First-principles data

Crystal; System; Method; Remark; Result
the aqueous equilibrium [Au(NH3)3(H2O)]³⁺ + NH3 ⇌ [Au(NH3)4]³⁺ + H2O; -; r2SCAN-D4/SMD//B3LYP-D4 with no outer waters; "the same calculation in ωB97M-V/SMD missed its lab check; the method's mean absolute error on like measurements is 8.8 log units"; log10 of the binding constant at 25 °C 16.2
short-circuited Al(001)/BaTiO₃(001)/Al(001) capacitor with a tetragonal P4mm film; 17 cation planes thick, ending in BaO, fcc Al strained to fit the film, abrupt single-domain model, at the interface that the polarization points toward; r2SCAN+rVV10; "not checked against measurements; an electrode reconstructed"; "areal density of contacts from the film's O to the electrode's Al 6.4 per nm²; shortest length of contacts from the film's O to the electrode's Al 1.78 Å; mean length of contacts from the film's O to the electrode's Al 1.78 Å; areal density of contacts from the film's Ba to the electrode's Al 31.8 per nm²; shortest length of contacts from the film's Ba to the electrode's Al 3.32 Å; mean length of contacts from the film's Ba to the electrode's Al 3.57 Å"